DFT results

Q: What does r2SCAN+rVV10 give for the reaction AsH3(g) → AsH2* + H* (dissociative adsorption) at the two atoms of one dimer (bare Si and bare Si) on bare Si(001)-2×1 surface with one Ga atom buried just below the reaction site (2.36 nm² cell)?
A: The product-state bond length of the newly formed As–Si bond is 2.38 Å and the product-state bond length of the newly formed H–Si bond is 1.49 Å.

Task: estimate the r2SCAN+rVV10 result for a Cl atom (in Cl3Hf; bonded to Hf; one of 3 alike) of the adsorbed product of the step HfCl4 → HfCl3* + Cl* on clean Cu(111) (coverage 1.14 per nm²) (remark: the product may have lower forms).
Answer: internuclear distance of the chlorine-hafnium bond 2.33 Å and height h above the top non-H atom of the adsorbate-free slab 3.1 Å

Task: estimate the HSE06 on r2SCAN geometries result for an O atom (bonded to 2 In and 2 Zn; 3.77 Å from the defect) at an O vacancy holding one H (charge +1; as H on metal; the missing O was bonded to 1 Ga and 2 Zn; nearest metals Ga at 1.9 Å, Zn at 2.0 Å, Zn at 2.3 Å, In at 3.0 Å and Ga at 3.4 Å) in a-InGaZnO (In:Ga:Zn = 5:1:3) (remark: such values missed their lab check; a learned potential made the glass).
Answer: ¹⁷O QCC (C_Q) -3.37 MHz

Task: estimate the r²SCAN result for a Cu_C center in Ti₂AlC in P6₃/mmc (remark: not checked against measurements).
Answer: heat of solution of copper (references: bulk Cu, diamond-phase carbon) 5.95 eV

Q: What does rev-vdW-DF2//r2SCAN+rVV10 give for HfCl₄ on pristine rutile-type SnO₂(110) (coverage 0.78 per nm², intact) (remark: not checked against measurements; partly dissociated, with a bond stretched by over 18%; depends on the slab's thickness; at best metastable, as a reacted form is lower in r2SCAN+rVV10)?
A: The E_slab+ads − E_slab − E_ads,free is -2.65 eV.

Task: estimate the r2SCAN+rVV10 result for the etch step *MoBr + *Br → MoBr2(g) (the Mo is an adatom, and takes Br from the terrace) on Mo(110) with 3.6×10¹⁴ Br/cm² on its terrace (1.12 nm² cell) (remark: the open-shell product is less sure).
Answer: ZPE correction to the reaction energy with products fully separated -0.04 eV

Q: What does r2SCAN + T-matrix give for Au on Zn's site in wurtzite ZnO in P63mc (charge -1, Au relaxed off the site) (remark: not checked against measurements; the defect's scattering is probably a little low; a weak resonance can come from the cell's size)?
A: The phonon frequency at the scattering resonance is 1.5 THz.

Q: What does r²SCAN give for a Ga atom (bonded to 5 O; 3.94 Å from the defect) at an O vacancy holding two H (charge +2; as one H on metal and a hydroxyl; the missing O was bonded to 2 In, 1 Ga and 1 Zn; nearest metals In at 1.6 Å, Ga at 2.4 Å, In at 2.5 Å, Zn at 2.8 Å and In at 3.7 Å) in a-InGaZnO (In:Ga:Zn = 4:1:1) (remark: not checked against measurements; a learned potential made the glass; without the cell's charged background, about 0.2 eV higher per unit of positive charge; with the core hole its sign may differ)?
A: The initial-state ΔBE(Ga 1s) vs. the Ga mean in the defect-free film is -0.10 eV and the ΔEB(Ga 1s, initial state) with respect to the same site in the defect-free cell is -0.03 eV.

Q: What does ωB97M-V//PBE0-D3(BJ) give for the gas-phase reaction TaCl4(OEt) → TaHCl4 + MeCHO (remark: not checked against measurements; the saddle lies below the separated products)?
A: The enthalpy of activation, ΔH‡, at T = 298 K for one step is 176.1 kJ/mol, the ΔG^‡ for one step at 298 K, 1 bar is 179 kJ/mol, the ΔG^‡ for one step at 500 K, 1 bar is 179 kJ/mol and the ΔG^‡ for one step at 700 K, 1 bar is 180 kJ/mol.

Q: What does LDA give for wurtzite AlN with 8.33% Zn and 8.33% Zr on the cation sublattice ((0001) film at +1% biaxial strain, one quasi-random Al40Zn4Zr4N48 cell) (remark: the same calculation in r2SCAN+rVV10 missed its lab check)?
A: The electronic dielectric constant in the basal plane is 5.05 and the out-of-plane optical dielectric constant (parallel to c) is 5.37.

Q: What does RPBE-D3//r2SCAN+rVV10 give for NH3 adsorbed on InP(100)-(2×2), ending in P dimers with one H each (coverage 0.72 per nm², intact) (remark: not checked against measurements)?
A: The E_slab+ads − E_slab − E_ads,free is -0.40 eV.

Task: estimate the B2GP-PLYP-D3(BJ)//ωB97X-D3(BJ) result for the gas-phase ion-pair formation e⁻ + SeI3 → SeI2⁺ + I⁻ + e⁻ (remark: not checked against measurements).
Answer: minimum energy thermochemically required for the reaction at 0 K 5.90 eV

Task: estimate the r2SCAN+rVV10 result for the band of the rock of GeH2 bonded to two Ge (one mode per cell) at the reacting site before the step H* + H* → H2(g) (with both atoms from the first of two neighbouring top atoms that aren't dimerised (GeH-H and GeH-H); each site atom also has an outer H) on H-capped (001) face of germanium with 2×1 periodicity (2.6 nm² cell).
Answer: harmonic frequency 324 1/cm and harmonic wavenumber ν̃ of the deuterated analogue (D instead of H) 240 1/cm

Task: estimate the transition-state theory on optB88-vdW//r2SCAN+rVV10 result for the reaction Ru(C6H6)(chd) → C12H13Ru* + H* (by C-H scission; Ru(C6H6)(chd) = (benzene)(1,3-cyclohexadiene)ruthenium) at a full inhibitor layer of bis(dimethylamino)dimethylsilane (bound by SiMe2(NMe2)2 → SiC6H17N2* + ½ H2; 1.9 per nm²) on bare Ru(0001) (1.57 nm² cell, gas at 10 Pa) (remark: not checked against measurements; an unconfirmed saddle; the inhibitors move aside, over an unknown barrier; with estimated vibrations).
Answer: Arrhenius activation energy referenced to the adsorbed state at 250 °C 0.98 eV, log10 k_fwd (k_fwd in s⁻¹, adsorbed reactant) at 250 °C 3.5, log10 kr (reverse reaction, kr in s⁻¹) at 250 °C 6.3 and log10 of the reaction probability at 250 °C -6.9

Task: estimate the HSE06 ΔSCF on r2SCAN+rVV10 geometries result for a surface Hf atom (bonded to 6 O; 1.4 Å below the surface's top heavy atom; one of 9 alike) of bare, unpassivated (-111) surface of the monoclinic polymorph of HfO₂ (remark: its lab check passed, but had no case like this; less sure for a transition metal in a compound).
Answer: Hf 4f7/2 chemical shift referenced to the substrate's own Hf 4f7/2 line 0.12 eV

Task: estimate the PBEsol (partly with r2SCAN force constants) + T-matrix and Boltzmann transport result for a Cr_Si center in β-silicon nitride (neutral, 2 unpaired electrons, 1e20 defects/cm³, averaged over directions) (remark: the same calculation in r2SCAN missed its lab check; leaves out scattering by the defect's spin or reorientation; this method makes the pure crystal's conductivity far too high).
Answer: lattice thermal conductivity κL at 200 K 125 W/mK, lattice thermal conductivity κL at 400 K 66.7 W/mK and lattice thermal conductivity κL at 600 K 46.4 W/mK

Q: What does rev-vdW-DF2 give for SiHCl adsorbed on Ni-terminated δ-Ni2Si(100) (axes b < a < c) (remark: this method missed its lab check)?
A: The formation energy relative to SiH₄(g), HCl(g) and H₂(g) is -2.15 eV.

Task: estimate the ωB97M-V with measured sublimation enthalpies and rev-vdW-DF2's formation energy of the solid result for the reaction Co(CO)3(NO)(g) + SiHCl3(g) + 7/2 H2(g) → CoSi(s) + 3 CO(g) + 3 HCl(g) + NH3(g) + H2O(g) (remark: this method missed its lab check).
Answer: reaction enthalpy at 298 K -2.44 eV

Task: estimate the LAK result for Zr₃O in R-3c (r2SCAN structure).
Answer: ⟨vF⟩ 3.42 ×10⁵ m/s

Task: estimate the HSE06-D3(BJ)//r2SCAN+rVV10 result for an inhibitor layer of acetic acid (bound by AcOH + OH* → C2H3O2* + H2O) on amorphous Ta₂O₅ with 4.7×10¹⁴ OH/cm² (1.27 nm² cell) (remark: r2SCAN+rVV10 missed its lab check on layers' densities and losses; one patch of a glass that a learned potential made; the slab has a lower form).
Answer: θ_sat, until sites run out or further molecules gain over 0.9 eV less than the first 3.9 molecules per nm²

Q: What does HSE06 give for O vacancy with added Cl near the amorphous Al₂O₃/amorphous InGaZnO₄ interface (1.2 Å into the amorphous Al2O3 from interface 1) (remark: one site in one model; shallow levels aren't counted; includes a wider rearrangement of the stack)?
A: The q for E_VBM ≤ EF ≤ E_CBM in a-InGaZnO₄ is 1 e.

Task: estimate the r²SCAN result for an In atom (bonded to 6 O; 2.97 Å from the defect) at interstitial H (charge -1; as H on metal; nearest metals In at 1.8 Å, In at 2.0 Å, Ga at 2.8 Å, In at 3.0 Å and Ga at 3.1 Å) in non-crystalline In-Ga oxide of metal composition In:Ga = 3:1 (remark: such values missed their lab check, which had only other elements; a learned potential made the glass; usually not the lowest form at this charge).
Answer: ¹¹⁵In quadrupolar coupling constant C_Q 202 MHz and ηQ 0.60

Q: What does PBE0-D3(BJ)//ωB97X-D3(BJ) give for the gas-phase dissociative electron attachment e⁻ + isoprene → CH3C(CH2)CHCH⁻ + H (parent molecule: 2-methyl-1,3-butadiene) (remark: not checked against measurements)?
A: The minimum energy thermochemically required for the reaction at 0 K is 3.63 eV.

Task: estimate the PBEsol + Boltzmann transport result for D022 vanadium trialuminide (D022 structure) (remark: the same calculation in r2SCAN missed its lab check).
Answer: electron mean free path λ along a at 295 K, from the ρλ product and the phonon-limited resistivity 22.6 nm, electron mean free path λ along c at 295 K, from the ρλ product and the phonon-limited resistivity 20.6 nm, current-weighted electron mean free path along the a axis at 295 K 30.3 nm and λe along c (current-weighted, T = 295 K) 31.3 nm